Computed values

- Cu2SnO3 in No. 44: DFT-r2SCAN formation energy per atom -0.85 eV per atom
- AgGaTe2 in R3m: r2SCAN+rVV10 phonon free energy at 50 K 18 meV per atom, phonon free energy at 100 K 9 meV per atom, phonon free energy at 200 K -22 meV per atom, phonon free energy at 298 K -65 meV per atom, phonon free energy at 600 K -241 meV per atom, phonon free energy at 1000 K -534 meV per atom
- copper(II) phosphate in No. 2: DFT-r2SCAN mass-specific isochoric heat capacity at 298 K 0.573 kJ/(kg K)
- cesium iodide in No. 225: r2SCAN+rVV10 Cs-projected mean phonon frequency 52 cm^-1, I-projected mean phonon frequency 51 cm^-1
- LaBi5O9 in No. 8: DFT-r2SCAN refractive index for light polarized at θ = 84° from z and φ = 0° from x 2.330, refractive index for light polarized at θ = 6° from z and φ = 180° from x 2.385, nb 2.424
- GdSI in Pmmn, at 300 K: r2SCAN+rVV10 lattice thermal conductivity along the a axis within a single 100 nm grain 2.2 W/mK, lattice thermal conductivity κL of an individual 100 nm crystallite along the b axis 2.3 W/mK, lattice thermal conductivity κL of an individual 100 nm crystallite along the c axis 0.32 W/mK
- Cu3POSe3 in No. 8: r2SCAN+SOC (remark: The undoped crystal's own electrons and holes change the coefficient by 10 μV/K or more up to 10¹⁸ per cm³ at 600 K and up to 10¹⁹ at 900 K, and the second set's often at heavier doping and lower temperature too. Those values, of which some even have their sign reversed, hang on the gap, and on giving electrons and holes the same relaxation time. r2SCAN usually makes a gap too narrow. HSE06 gives these bands a gap of 1.28 eV) intrinsic conductivity per relaxation time σ/τ at 300 K along the least conductive axis 5e-05 ×10¹⁸ per Ω m s, intrinsic conductivity per relaxation time σ/τ at 600 K along the least conductive axis 0.015 ×10¹⁸ per Ω m s, intrinsic conductivity per relaxation time σ/τ at 900 K along the least conductive axis 0.13 ×10¹⁸ per Ω m s
- palmierite-type barium phosphate, at a temperature of 300 K: DFT-r2SCAN cutoff frequency for 50% of the phonon heat transport in 100 nm grains 61 cm^-1, cutoff frequency for 90% of the phonon heat transport in 100 nm grains 189 cm^-1